Within r²SCAN, the (010) face of Ag4Al3 (Cm) (thickness t = 7.4 Å) is found to have a mean distance to the nearest neighbour of 2.708 Å, a distance between the film's outermost nuclei of 5.922 Å and a shortest distance between two atoms of 2.655 Å.
Hf2FeN2 (I4/mmm) was studied in r²SCAN, where its volume equals 11.7 Å³/atom.
A neutral V_Zr center (site 3 of 3) in HfZr2N3 (P-6m2) (48-atom cell, μ_i = μ_i(pure element)) was studied in PBEsol (remark: doubtful), where its formation energy equals 4.49 eV.
A neutral V_Ga center (9-fold site) in Zr3RhGa5 (P31m) (periodic cell with 27 atoms) was studied in r²SCAN, where its mean outward shift of the defect site's first shell of neighbours equals -0.093 Å and its largest shift of a host atom equals 0.146 Å.
Within MACE-MPA-0 (machine-learned potential), a Eu_Ba center in Ba2ScRuO6 (Fm-3m) (on 1 of 6 sublattice sites) (remark: not the ground state) is found to have a substitution energy of -0.07 eV.
Within HSE06, the (001) face of Ti2TaCo3 (Imma) (thickness t = 11.8 Å) is found to have a calculated band gap of 0.00 eV.
The (110) surface of Nb3V (Fm-3m) (4.5 Å film) was studied in optB88-vdW, where its work function equals 4.09 eV.
Within PBEsol, Zn2Si2As3P (C2) is found to have a bulk modulus of 79 GPa.
A neutral Nb_Mo center (next to 6 Se) in a sheet of NbMo2SSe5 (periodic cell with 27 atoms) was studied in rev-vdW-DF2, where its density of states within about 0.4 eV of the Fermi level equals 0.403 states/eV per atom.
Within HSE06, the (001) surface of LaSbO4 (I41/a) (11.6 Å film) is found to have an ionization energy of 8.26 eV.
AgGaP2S6 (C2) was studied in r²SCAN (remark: doubtful: it includes the strain energy of another functional's geometry), where its formation energy equals -0.41 eV/atom.
A neutral V_S center in Sc8InS4 (I4/m) (periodic cell with 26 atoms) was studied in r²SCAN, where its density of states within about 0.4 eV of the Fermi level equals 0.714 states/eV per atom.
A neutral In_Ni center (site 4 of 4) in Ni9In2Sb (P4/mmm) (periodic cell with 48 atoms) was studied in r²SCAN, where its mean outward shift of the defect site's first shell of neighbours equals 0.082 Å and its largest shift of a host atom equals 0.204 Å.
Within HSE06, Na2PdSe2 (Cmc21) is found to have a calculated widest gap near the Fermi level of 1.573 eV and a calculated gap between filled and empty levels of 1.573 eV.
LiYCu2P2 (P-3m1) was studied in PBEsol, where its density of states within about 0.2 eV of the Fermi level equals 0.080 states/eV per atom.
Within PBEsol, AlGaTe5 (I-4) is found to have a bulk modulus of 22 GPa.
A two-dimensional structure of chromium triiodide (CrI3) (R-3) (1 ML) was studied in rVV10 (remark: doubtful), where its magnetocrystalline anisotropy (positive for an easy axis) equals 0.143 meV/atom.
Within PBEsol, a neutral vanadium antisite on the phosphorus site in V5B2P (I4/mcm) (periodic cell with 32 atoms) is found to have a density of states within about 0.4 eV of the Fermi level of 0.502 states/eV per atom.
Within PBEsol, a neutral V_F center in lithium hexafluorotitanate (Li2TiF6) (P-31m) (27-atom cell, μ_i = μ_i(pure element)) is found to have a formation energy of 5.10 eV.
Within OFR2, NaTlO2 (I41/amd) is found to have a calculated band gap of 0.84 eV.
The (10-10) face of EuHgPb (P63mc) (thickness t = 4.3 Å) was studied in HSEsol (remark: doubtful), where its density of states within about 0.2 eV of the Fermi level equals 0.470 states/eV per atom.
Within r²SCAN, a Bi_Si center (next to 1 Co, 7 Sc and 1 Si) in Sc2CoSi2 (C2/m) (doped with 25% bismuth) is found to have a lattice constant a of 10.08 Å, a lattice constant b of 3.997 Å, a lattice constant c of 9.904 Å, a mean distance from the doped site to its 9 nearest neighbours of 2.910 Å and a change in volume per atom of 8.527 %.
Within r²SCAN+D3(BJ), CuAlSe2 (C2) is found to have a bulk modulus of 32 GPa. When CuAlSe2 (chalcopyrite, I-42d) is measured, the bulk modulus is 84 GPa.
Within PBEsol, La2PdGa (P4/mmm) is found to have a bulk modulus of 67 GPa.